DFT results

Task: estimate the rev-vdW-DF2 result for IrCl3* + SiH3* → IrCl2* + SiH3Cl* on the Si-terminated IrSi(011) surface (b < a < c) (remark: this method missed its lab check; a bond is so stretched that an adsorbate may be little more than its pieces; the path may rise further; the path may not begin at the reactant's pose; only an estimate, as no saddle converged; the top lies below the separated reactants or products).
Answer: barrier height from the separately adsorbed reactants -0.10 eV

Q: What does r2SCAN+rVV10 give for single Zn atom on freestanding pristine monolayer GaSe (remark: not checked against measurements)?
A: The out-of-plane migration barrier through the layer from the landing site is 2.06 eV.

Q: What does r2SCAN give for an O atom (bonded to 1 In and 2 Ga; 2.68 Å from the defect) at an O vacancy holding two H (charge +2; as one H on metal and a hydroxyl; the missing O was bonded to 2 In and 1 Ga; nearest metals Ga at 1.9 Å, In at 2.1 Å, In at 2.2 Å, Ga at 3.2 Å and Ga at 3.2 Å) in amorphous indium gallium zinc oxide with an atomic ratio of In:Ga:Zn = 1:3:2 (remark: not checked against measurements; a learned potential made the glass; without the cell's charged background, about 0.2 eV higher per unit of positive charge; with the core hole its sign may differ)?
A: The O 1s binding energy shift without final-state effects, relative to the O average in the defect-free film is 0.20 eV and the initial-state O 1s core-level binding energy shift relative to the same atom in the defect-free structure is 0.18 eV.

Q: What does transition-state theory on rev-vdW-DF2//r2SCAN+rVV10 give for the reaction SiMe2(nBu)(NMe2) → SiC8H21N(H)* (in which the surface's O-H bond parts, with what it took from the surface in brackets; SiMe2(nBu)(NMe2) = butyl(dimethylamino)dimethylsilane) on a-SiO2 with an OH site density of 4.1 sites/nm² (1.45 nm² supercell, gas pressure 10 Pa) (remark: this method missed its lab check on sticking probabilities; one patch of a glass that a learned potential made; the saddle may be that of another motion; the slab has a lower form)?
A: The common logarithm of the forward reaction rate coefficient (per second, from the adsorbed state) at 250 °C is 8.4.

Q: What does PBEsol on r2SCAN+rVV10 geometries give for Ca-alloyed SrTiO3 perovskite with 3 Ca on the Sr sublattice per 8 formula units (one quasi-random supercell, stress: none, space group: Pm, pseudocubic axes: a ≤ b ≤ c) (remark: not checked against measurements)?
A: The average Born effective charge of Ti along the a axis is 7.06 e, the mean titanium dynamical effective charge along the b axis is 6.98 e, the mean Ti Born charge Z* parallel to the c axis is 6.72 e, the average Born effective charge of O along the a axis is -3.18 e, the mean oxygen dynamical effective charge along the b axis is -3.17 e and the mean O Born charge Z* parallel to the c axis is -3.08 e.

Q: What does LAK on r2SCAN geometries give for an O atom (bonded to 3 In and 1 Zn; 2.96 Å from the defect) at an O vacancy holding one H (charge -1; as H on metal; the missing O was bonded to 3 In and 1 Zn; nearest metals Ga at 1.7 Å, In at 1.7 Å, In at 2.5 Å, In at 2.9 Å and Zn at 3.2 Å) in amorphous indium gallium zinc oxide with an atomic ratio of In:Ga:Zn = 4:1:1 (remark: such values missed their lab check; a learned potential made the glass; metals trap two of the electrons, and in HSE06 such forms are almost never as stable as charge +1)?
A: The C_Q(¹⁷O) is 1.87 MHz.

Q: What does r2SCAN + spin-orbit coupling + Boltzmann transport with a constant mean free path give for monoclinic Ir4Si5 [P2_1/m] (DFT-r2SCAN optimised structure, b_0 < a_0 < c_0) (remark: the same calculation in r2SCAN missed its lab check; so anisotropic that a polycrystal's value can lie far from the mean)?
A: The Hall carrier concentration n_H at 295 K (from the magnitude of the mean R_H) is 1.39 ×10²² cm⁻³ and the Hall mobility at 295 K normalized to a 1 nm mean free path is 1.54 cm² V⁻¹ s⁻¹.

Task: estimate the TASK result for oxygen-vacancy–nitrogen complex near the interface of an amorphous Al2O3 film on amorphous In3GaZn2O8 (depth in a-Al2O3 = 0.4 Å, relative to interface 2) (remark: one site in one model; a metastable level in HSE06; includes a wider rearrangement of the stack; the same calculation in HSE06 missed its lab check).
Answer: ε(+4/+3) − E_VBM, a-In3GaZn2O8 0.79 eV, ε(+3/+2) − E_VBM, a-In3GaZn2O8 0.42 eV and ε(+2/+1) − E_VBM, a-In3GaZn2O8 1.92 eV